Calculated properties

Sr₂Mn₃O₈ (C2/m, #12) by r2SCAN => volume 12.4 Å³/atom
Rh₃Zn₄ (R-3, #148) by anisotropic Eliashberg theory in r²SCAN => T_c (anisotropic Eliashberg, r2SCAN) 0.0 K